* Nb2CrRuN2 (P4mm, tetragonal), (110) surface plane, 8.5-Å-thick slab: HSE calculated electronic band gap 0.00 eV
* Mo4Ru6CoNi (Cm, monoclinic): r²SCAN average distance d_avg from Ni to the 12 nearest atoms 2.643 Å, average distance d_avg from Co to the 12 nearest atoms 2.642 Å
* Rb2SeBr4 (I4/mmm, tetragonal), Te_{Br}, 1-in-16 replacement: r²SCAN net spin magnetisation per cell 1 μB, highest spin magnetic moment among all atomic sites 0.290 μB
* La3NiIn5 (P31m, trigonal), Tl_{In} (9-fold site), 1-in-15 replacement: GGA-PBEsol ΔE_sub 0.17 eV
* V2W3CN4 (P3m1, trigonal), neutral antisite vanadium on the tungsten sublattice (site 3 of 3), relative to the pure elements, supercell of 40 atoms: r²SCAN ΔEf -2.82 eV
* Hf3Pt2PdZnIn2, slab model of the (010) surface, thickness ≈ 13 Å, indexed as {10-10} in the underlying hexagonal cell: GGA-PBEsol cell length a 3.404 Å, cell length b 7.400 Å, avg. NN distance rNN 2.661 Å, vertical distance between the top and bottom atoms 10.86 Å
* AuZn2Ga (P4/mmm), (110) surface, 12.3 Å film: PET-MAD-S 1.6 (machine-learned potential) surface energy per unit area 0.47 J/m2
* BaMg5Pt2 (Immm, orthorhombic): r²SCAN+SOC (remark: doubtful: it includes the strain energy of another functional's geometry) formation energy -0.59 eV atom⁻¹
* Rb2ZnGeSe4 (I-42m, tetragonal), Al_{Zn}, 1-in-4 replacement: WC (remark: doubtful: it includes the strain energy of another functional's geometry) ΔE_sub -0.24 eV
* TaNbAgS4, neutral V_{Ta} in a sheet, 28 atoms/cell: r²SCAN (remark: doubtful) WF 5.97 eV
* LaYBiTe (R3m), (11-20) surface, 6.7 Å film: GGA-PBEsol WF 3.35 eV
* MgCu2Zn4 (R-3m), (0001) surface, 12.4 Å film: r²SCAN D(E) averaged from about 0.2 eV below to about 0.2 eV above EF 0.291 states/eV per atom
* Ta3Al (Cmcm, orthorhombic), (001) surface plane, 4.7-Å-thick slab: r²SCAN+SOC surface energy per unit area 2.43 J/m2
* SrHOBr (C2/m, monoclinic), (010) surface plane, 8.5-Å-thick slab: r²SCAN+D3(BJ) E_vac − E_CBM 1.39 eV
* V3Mo2Ru (Cmmm, orthorhombic), (010) surface plane, 19.2-Å-thick slab: HSE WF 4.55 eV
* Sc5Ga3 (C2/m, monoclinic), Y_{Sc} (site 3 of 4), 1-in-20 replacement: GGA-PBEsol D(E) averaged from about 0.4 eV below to about 0.4 eV above EF 0.972 states/eV per atom
* BaMgAg2In (I-4m2, tetragonal), (100) surface plane, 6.8-Å-thick slab: r²SCAN+SOC (remark: doubtful: it includes the strain energy of another functional's geometry) surface energy per unit area 0.68 J/m2
* BeCdSSe (P3m1, trigonal): HSE cell length a 3.831 Å, lattice parameter c 6.606 Å, calculated density 4.598 g/cm^3, avg. NN distance rNN 2.295 Å, minimum nearest-neighbour distance 2.194 Å
* Mg6IrZn (I4/mmm, tetragonal), Cu_{Zn}, 1-in-9 replacement: GGA-PBEsol D(E) averaged from about 0.4 eV below to about 0.4 eV above EF 0.319 states/eV per atom
* Rb2SbSnH (P21/m, monoclinic): r²SCAN+D3(BJ) (remark: doubtful: it includes the strain energy of another functional's geometry) formation energy -0.43 eV atom⁻¹
* GdPd2Si (Pnma, orthorhombic), (100) surface plane, 3.7-Å-thick slab: HSE D(E) averaged from about 0.2 eV below to about 0.2 eV above EF 0.490 states/eV per atom, spin polarisation of the electronic states near the Fermi level 31.74 %, highest spin magnetic moment among all atomic sites 7.128 μB
* SrBi2O6 (No. 162), Al dopant on a Bi site, 1 of 6 replaced: TASK net spin magnetisation per cell 2.001 μB, highest spin magnetic moment among all atomic sites 0.310 μB
* Fe2Co3Ni2 (R3m, rhombohedral), Rh_{Co} (next to 9 Co and 3 Fe), 16.7% Rh substitution: r²SCAN (remark: doubtful: two programs disagree under PBEsol) lattice parameter c 43.20 Å
* Y3Fe2B2N3 (I4/mmm, tetragonal), (100) surface plane, 3.4-Å-thick slab: LDA (remark: doubtful) spin polarisation of the electronic states near the Fermi level -18.77 %